DFT results

r2SCAN gives the (100) Li2Sn3Br8 surface in C2/m, #12 a surface energy γ of 0.05 J m⁻².
r2SCAN+rVV10 predicts that the (0001) surface of LiTaB3 in R-3m has a surface energy γ of 0.46 J m⁻².
r2SCAN predicts that the (100) half-Heusler MnNiSb surface in F-43m, #216 has a surface energy γ of 1.47 J m⁻².
r2SCAN gives the (001) Rb3Nb8O12 surface in P4mm, #99 a surface energy γ of 0.09 J m⁻².
r2SCAN predicts that the (10-17) TaVO3 surface in R3c, #161 has a surface energy γ of 1.46 J m⁻².
r2SCAN gives the (100) Y2MgSe4 spinel surface a surface energy γ of 0.55 J m⁻².
r2SCAN+rVV10 gives the (011) PdRuIr2Te8 surface in P-1, #2 a surface energy γ of 0.90 J m⁻².
r2SCAN gives the (10-14) MgHfAs2 surface in R-3m, #166 a surface energy γ of 0.61 J m⁻².
r2SCAN predicts that the (100) tetragonal Sr2MgTeO6 surface has a surface energy γ of 1.37 J m⁻².
r2SCAN gives the (10-17) surface of Nb15VMn15Si in R3m (no spin) a surface energy γ of 2.93 J m⁻².
r2SCAN predicts that the (001) TiPdSi surface in Pnma, #62 has a surface energy γ of 2.24 J m⁻².
r2SCAN predicts that the (010) BaPbCo2Fe2F12 surface in Cc, #9 has a surface energy γ of 0.57 J m⁻².